According to r2SCAN+rVV10, triclinic C₈H₁₆F₄O₂Te (space group #2) has a mean Bader atomic volume of carbon of 8.2 Å3, a mean Bader atomic volume of hydrogen of 6.5 Å3, a mean Bader atomic volume of oxygen of 12.1 Å3, a mean Bader atomic volume of tellurium of 14.5 Å3 and a mean Bader atomic volume of fluorine of 15.6 Å3. According to r²SCAN, tetragonal Cr₂InPd₉ (space group #123) has a mean Bader atomic volume of chromium of 10.8 Å3, a mean Bader atomic volume of palladium of 16.2 Å3 and a mean Bader atomic volume of indium of 14.4 Å3. According to r2SCAN+rVV10, rhombohedral CS₂V₂ (space group #166) has a mean Bader atomic volume of vanadium of 7.9 Å3, a mean Bader atomic volume of carbon of 11.0 Å3 and a mean Bader atomic volume of sulfur of 20.9 Å3. According to r²SCAN, Tl2Ca4O6(CO3) (space group Imm2) has a mean Bader atomic volume of thallium of 15.5 Å3, a mean Bader atomic volume of calcium of 11.9 Å3, a mean Bader atomic volume of carbon of 2.4 Å3 and a mean Bader atomic volume of oxygen of 14.3 Å3. According to r²SCAN, TiTcCoSn (space group F-43m) has a mean Bader atomic volume of titanium of 9.7 Å3, a mean Bader atomic volume of technetium of 18.5 Å3, a mean Bader atomic volume of cobalt of 14.1 Å3 and a mean Bader atomic volume of tin of 16.6 Å3. According to r²SCAN, orthorhombic Ag₂AlSc₂ (space group #65) has a mean Bader atomic volume of scandium of 12.6 Å3, a mean Bader atomic volume of silver of 23.8 Å3 and a mean Bader atomic volume of aluminum of 23.7 Å3. At the r2SCAN+rVV10 level, monoclinic Na₃NpPa₂Se₆ (space group #12) shows a mean Bader atomic volume of sodium of 9.4 Å3, a mean Bader atomic volume of protactinium of 22.9 Å3, a mean Bader atomic volume of neptunium of 21.9 Å3 and a mean Bader atomic volume of selenium of 35.6 Å3. At the r2SCAN+U level, monoclinic double perovskite CrO₆SbSr₂ (space group #12) shows a mean Bader atomic volume of strontium of 15.5 Å3, a mean Bader atomic volume of chromium of 7.6 Å3, a mean Bader atomic volume of antimony of 8.4 Å3 and a mean Bader atomic volume of oxygen of 12.6 Å3. At the r²SCAN level, orthorhombic NiSbZr (space group #62) shows a mean Bader atomic volume of zirconium of 15.3 Å3, a mean Bader atomic volume of nickel of 14.7 Å3 and a mean Bader atomic volume of antimony of 23.4 Å3. According to r²SCAN, monoclinic FeNi₃ (space group #12) has a mean Bader atomic volume of iron of 10.4 Å3 and a mean Bader atomic volume of nickel of 11.0 Å3. According to r²SCAN, orthorhombic strontium uranate (space group #57) has a mean Bader atomic volume of strontium of 17.0 Å3, a mean Bader atomic volume of uranium of 14.4 Å3 and a mean Bader atomic volume of oxygen of 14.6 Å3. At the r²SCAN level, Ca7Pd2Ag2 (space group Imm2) shows a mean Bader atomic volume of calcium of 17.3 Å3, a mean Bader atomic volume of palladium of 48.9 Å3 and a mean Bader atomic volume of silver of 48.0 Å3.